4H-carborundum, complex formed by an interstitial H atom and O substituting for C, 4H polytype, charge 0, spin 1/2, on the quasi-cubic site of C, about C1 symmetry, nucleus: O with 2 Si at 1.64 to 1.65 Å, part of the defect, 2.61 Å from the atom with the most spin | PBEsol on HSE06 geometries (remark: this charge is never the stable one) | isotropic ¹⁷O hyperfine coupling a: -13.2 MHz | axial ¹⁷O hyperfine coupling b (A∥ = a + 2b): -5.98 MHz | quadrupole coupling eQVzz/h of ¹⁷O: -5.31 MHz | net spin on the atom (in its Voronoi cell): 0.049 electrons